Computed values

bare Cu(100), ordered monolayer of the carboxylic acid C11H5F17O2 (R-COOH → RCOO* + ½ H2, R = 1H,1H,2H,2H-perfluorodecyl), 2.63 molecules per nm², 1 per cell | optB88-vdW on rev-vdW-DF2 geometries (remark: not checked against measurements; noisy by about 0.05 eV) | WF of the uncoated surface 4.85 eV